| crystal | theory | remark | log10 of the rate constant for desorption in s⁻¹ at 200 °C | log10 of the rate constant for desorption in s⁻¹ at 300 °C | log10 of the rate constant for desorption in s⁻¹ at 400 °C |
|---|---|---|---|---|---|
| MoF5 adsorbed on Si-terminated hexagonal MoSi2(10-11) | detailed balance with unit sticking on RPBE//rev-vdW-DF2 | the same calculation in rev-vdW-DF2 missed its lab check on binding energies; the surface itself rearranges | 9.8 | 11.4 | 12.5 |